First-principles data

Crystal; Space group; System; Method; Remark; Result
In6AlAs6Sb; R3m; at a pressure of 1 GPa; r2SCAN; -; softest optical mode frequency at q = 0 (negative if unstable) 24.35 cm^-1
Al4NP2As; R3m; on the lattice of Ga4NP2As; r2SCAN; -; softest optical mode frequency at q = 0 (negative if unstable) 76.14 cm^-1
PtNiAgAl3; P4mm; -; MACE-MPA-0 (machine-learned potential); doubtful: it relaxed to a cell whose proportions differ from the given one's by over 8%; softest optical mode frequency at q = 0 (negative if unstable) 38.97 cm^-1
RbCaH2F; P4/mmm; -; r2SCAN+D4; -; "softest optical mode frequency at q = 0 (negative if unstable) 74.91 cm^-1; mean electronic dielectric constant ε_∞ 2.650; n_avg (long-wavelength limit, mean over directions) 1.628; n_e − n_o -0.032"
NbTaW; Imma; -; MACE-MPA-0 (machine-learned potential); -; softest optical mode frequency at q = 0 (negative if unstable) 72.59 cm^-1
Heusler ZrCu2In; -; -; PBEsol; -; softest optical mode frequency at q = 0 (negative if unstable) 133.7 cm^-1
Pb3Sn2CdTe6; C2/m; -; PBEsol; -; softest optical mode frequency at q = 0 (negative if unstable) 22.30 cm^-1
Ca3AuN; Pm-3m; -; SOGGA; -; softest optical mode frequency at q = 0 (negative if unstable) 72.91 cm^-1